With PBEsol, we obtain for KLiNb2O6 (R3) an ε∞ (isotropic average) of 3.634, a direction-averaged n(0) of 1.906 and a birefringence (ne − no) of -0.459. With rev-vdW-DF2, we obtain for AlMn3Nb2 (P6_3/mmc) an electronic density of states near the Fermi level (within about 0.4 eV) of 1.184 states/eV per atom, a spin polarisation near the Fermi level of 41.75 % and a maximum spin magnetic moment on a single atom of 0.882 Bohr magnetons.